| Crystal | Case | Functional | Remark | Log10 of the reaction probability per collision from the gas (300 °C, if the layer doesn't block it) |
|---|---|---|---|---|
| the reaction chd* → cyclo[CH2CHCHCHCHCH]* + H* on Ru(0001) precovered with 9.8 O per nm² | 1.02 nm² cell, chd: 1,3-cyclohexadiene | harmonic transition-state theory on rev-vdW-DF2 | this method missed its lab check on clean surfaces' barriers; any barrier to entering the layer is left out | 0.0 |